DFT results

Compound	Space group	System	Method	ħω_max [meV]
Sr3Ir4Ga4	I-43m, no. 217	-	r²SCAN	33
Ca2MgPt2	Immm	-	r²SCAN	40
Zr4C2SbSe	P-6m2, no. 187	-	r²SCAN	66
YGe2	Cmmm, no. 65	-	r²SCAN	30
zirconium triselenide (ZrSe3)	P21/m, no. 11	holes	PBEsol on HSE06 bands + SOC	39
LaZnSn	P63/mmc, no. 194	-	r²SCAN	23
YAlC	Cmcm, no. 63	-	r²SCAN	80
tungsten aluminium boride (WAlB)	Cmcm, no. 63	-	PBEsol + SOC	96
Pd3Cu2Ag	P4/mmm, no. 123	-	r²SCAN	30
Ca2IrPdZn	Imm2, no. 44	-	PBEsol + SOC	30
TmNiGe3	Cmmm	-	r²SCAN	40
Co2Pd2AsP	P4mm, no. 99	-	r²SCAN	54